Na3InO3 in P-1 by r2SCAN => net spin moment 0.00 μ_B/atom
tetragonal MgMo2O4 in I-4m2, No. 119 by r2SCAN => net spin moment 0.00 μ_B/atom
tetragonal MgBeGe2As4 in I-4, No. 82 by B3LYP => net spin moment 0.00 μ_B/atom
trigonal Li6MgPb2 in P-3m1, No. 164 by r2SCAN => net spin moment 0.00 μ_B/atom
orthorhombic PdS2 in Pbca by r2SCAN+rVV10 => net spin moment 0.00 μ_B/atom
trigonal BiSb2Se3 in P-3m1, No. 164 by r2SCAN+rVV10 => net spin moment 0.00 μ_B/atom
LiMgAg4 in C2/m by r2SCAN => net spin moment 0.00 μ_B/atom
X2-Sc2SiO5 in C2/c, No. 15 by r2SCAN+rVV10 => net spin moment 0.00 μ_B/atom
orthorhombic Nb2SbO6F in Imma, No. 74 by r2SCAN => net spin moment 0.00 μ_B/atom
TiIr3Al2 in P4/mmm by r2SCAN => net spin moment 0.00 μ_B/atom
MnFeB in C2/m by r2SCAN => net spin moment 0.00 μ_B/atom
Gd2Ru2O7 in Fd-3m by r2SCAN (remark: the magnetic order is undecided) => net spin moment 0.00 μ_B/atom
hexagonal Pr5CuBi3 in P63/mcm, No. 193 by r2SCAN+rVV10 (remark: 4f moments left out) => net spin moment 0.09 μ_B/atom
trigonal PdIr2F9 in P321, No. 150 by r2SCAN => net spin moment 0.25 μ_B/atom
cubic Ba3ZnO in Pm-3m, No. 221 by r2SCAN => net spin moment 0.00 μ_B/atom
monoclinic Sc6CP2 in P21/c, No. 14 by PBEsol => net spin moment 0.00 μ_B/atom
trigonal Sr2AgIn3 in P3m1, No. 156 by r2SCAN => net spin moment 0.00 μ_B/atom
cubic TaN by r2SCAN+rVV10 => net spin moment 0.00 μ_B/atom
triclinic ZnBiSb in P1, No. 1 by r2SCAN+rVV10 => net spin moment 0.00 μ_B/atom
tetragonal SrCdZn2S4 in I-42m, No. 121 by r2SCAN => net spin moment 0.00 μ_B/atom
rhombohedral CaSn4Te5 in R-3m, No. 166 by r2SCAN+rVV10 => net spin moment 0.00 μ_B/atom
hexagonal BaCuAs in P63/mmc, No. 194 by r2SCAN => net spin moment 0.00 μ_B/atom
monoclinic Mg2VCl6 in C2/m, No. 12 by r2SCAN+U+rVV10 => net spin moment 0.00 μ_B/atom
cubic K2LiAlF6 in Fm-3m, No. 225 by r2SCAN+rVV10 => net spin moment 0.00 μ_B/atom